calcium tin telluride CaSn2Te3 [No. 164] | LDA (remark: doubtful: it includes the strain energy of another functional's geometry) | formation energy -0.69 eV/atom
TaNb2Si4Ge2 [P1] | PET-OMAD-S (machine-learned potential) | formation energy -0.54 eV/atom
Ba5O2S4Sr [No. 12] | r2SCAN+D3(BJ)-ATM | formation energy -2.52 eV/atom
Hf4SSe9Ti [No. 8], sheet, 1 ML | r2SCAN+D3(BJ) | formation energy -1.44 eV/atom
GeSiTa14 [No. 65] | GGA-PBEsol | formation energy -0.04 eV/atom
Cd8PbSe2SnTe8 [No. 65] | BLYP (remark: doubtful: it includes the strain energy of another functional's geometry) | formation energy -0.27 eV/atom
As2Ba3S8 [No. 164] | r²SCAN | formation energy -1.31 eV/atom
Cs2GeBrCl4I [I4mm] | PET-OMat-S (machine-learned potential) | formation energy -1.43 eV/atom
CN3Ti6V2 [No. 8] | MACE-MPA-0 (machine-learned potential) | formation energy -1.04 eV/atom
Pd2Au2Ag3 [C2/m] | PET-OMAD-S (machine-learned potential) | formation energy -0.07 eV/atom
Ca-Ru-Sn compound CaRu4Sn6 [No. 121] | r²SCAN | formation energy -0.27 eV/atom
manganese hafnium tungsten oxide Mn2HfWO8 [No. 65] | HSE06 (remark: not the ground state) | formation energy -2.36 eV/atom
Ti-Nb-Mo compound TiNbMo4 [No. 65] | SG4 (remark: doubtful: it includes the strain energy of another functional's geometry) | formation energy -0.14 eV/atom
CLa6N2 [No. 2] | HSE06 (remark: doubtful: it includes the strain energy of another functional's geometry) | formation energy -0.66 eV/atom
Al2GaNiRh2Ti3 [No. 38] | r2SCAN+rVV10 (remark: doubtful: it includes the strain energy of another functional's geometry) | formation energy -0.76 eV/atom
Zr-Pt-Ga compound Zr2PtGa2 [No. 127] | TM (remark: doubtful: it includes the strain energy of another functional's geometry) | formation energy -0.89 eV/atom